Calculated properties

Y2O3(111) (bixbyite, hydroxylated, bridging OH: 3.1 nm⁻²), surface O atom (bonded to 3 Y, and to Zn of the adsorbate; 0.2 Å below the adsorbate-free surface's top heavy atom) beside the adsorbed product of the step O-H* + ZnEt2 → O-ZnEt* + C2H6, adsorbate coverage of 0.52 per nm² / r2SCAN+rVV10 (remark: the product may have lower forms) / shortest bond length O-Y 2.30 Å / longest bond length O-Y 2.59 Å / bond length O-Zn (to the adsorbate) 1.91 Å